{"formula": "FeSc4Cl5", "sg": "P42/nnm", "xc": "r2SCAN", "nearest-neighbour Fe–Sc distance [angstrom]": 2.42, "nearest-neighbour Sc–Cl distance [angstrom]": 2.57}